DFT results

Compound	Space group	Case	observed	Method	Remark	Result
Sr2GeN2	Cmce	neutral N vacancy	-	r²SCAN	-	vacancy-induced change in total magnetic moment 0.00 μ_B
BaGaF5	P212121	-	-	HSE	-	calculated energy gap 8.54 eV
(01-12)-oriented Sr2ZrSnB4O12 surface	R-3	-	-	r²SCAN	-	surface energy σ 0.93 J m⁻²
Ca3MgTe4 (calcium magnesium telluride)	Pm-3m	-	-	r2SCAN+rVV10	-	calculated energy gap 0.84 eV
Zr6FeGa2	P-62m	(11-20) surface	-	r²SCAN	on the first side of (11−20), next to Zr	energy barrier for H2 dissociation from the molecularly adsorbed state (r²SCAN) 0.07 eV; r2SCAN transition-state energy for H2 dissociation -0.34 eV
Mg5Rh6Ge	Immm	(101) surface	-	r²SCAN	-	surface energy σ 1.90 J m⁻²
scheelite lithium yttrium fluoride	-	-	density = 3.95 g/cm³ (scheelite, single crystal)	r²SCAN	-	density 4.00 g/cm³; energy relative to competing phases -10 meV/atom; cohesion energy 5.59 eV/atom
Ca2ZrO4 (calcium zirconium oxide)	P4_122	-	-	HSE	-	net magnetization 0.00 Bohr magnetons per atom